Au₂HgSiSTe₃ [#8]
functional: SevenNet-0 (machine-learned potential)
formation energy: -0.17 eV per atom